rock-salt CaO with 4 Ba for Ca in 16 formula units, one quasi-random cell, stress-free, space group P1, pseudocubic axes a ≤ b ≤ c / r2SCAN+rVV10 (remark: not checked against measurements; includes local shifts around the defects) / average Ca polar off-centering along a 0.006 angstrom / average polar displacement of Ca along b 0.037 angstrom / mean Ca polar displacement along the c axis 0.069 angstrom / ionic dipole moment per unit volume from formal charges 9.4 μC/cm2